Calculations on the surface reaction Ti(NH2)F2* + H* ⟶ Ti(NH2)F* + HF* on the N/Ti-terminated TiN(100) slab with rev-vdW-DF2 (remark: freeing the products takes more than this barrier; a reactant or product has no intact minimum) yield a Ti-F distance in the transition state (breaking bond) of 3.18 Å, a F-H distance in the transition state (forming bond) of 1.07 Å, a magnitude of the transition state's imaginary frequency (rigid slab) of 36 cm-1, a net Bader charge on the adsorbate in the transition state of -0.15 e and a zero-point correction to the forward barrier of 0.04 eV.
With rev-vdW-DF2, we obtain for the Langmuir–Hinshelwood step TiF* + H* → Ti* + HF* on Al-terminated Al3Ti(110) a Ti-F distance in the transition state (breaking bond) of 3.84 Å, a F-H distance in the transition state (forming bond) of 0.95 Å, a magnitude of the transition state's imaginary frequency (rigid slab) of 36 cm-1, a net Bader charge on the adsorbate in the transition state of 0.52 e and a zero-point correction to the forward barrier of 0.05 eV.
With rev-vdW-DF2, we obtain for the reaction TiF4* + SiI3* → TiF3* + SiFI3* on Si-terminated C49-TiSi2(021) (axes a < c < b) (remark: further bonds break past the saddle) a Ti-F distance in the transition state (breaking bond) of 1.87 Å, a F-Si distance in the transition state (forming bond) of 2.20 Å, a magnitude of the transition state's imaginary frequency (rigid slab) of 125 cm-1, a net Bader charge on the adsorbate in the transition state of -0.51 e and a zero-point correction to the forward barrier of -0.01 eV.